Simulation summary

SiO<sub>2</sub> on pseudomorphic Si<sub>0.5</sub>Ge<sub>0.5</sub>(001) with the in-plane lattice constant of Si, Si dangling bond (backed by two Si and one Ge, a model of the Pb1 centre) near the interface, distance from interface 1 into the Si<sub>0.5</sub>Ge<sub>0.5</sub>: 1.0 Å by DFT-r2SCAN (remark: one site in one model; the same calculation in HSE06 failed its lab check on Si and SiC) -> E<sub>t</sub> − E<sub>v</sub> (0/-1), Si<sub>0.5</sub>Ge<sub>0.5</sub> 0.31 eV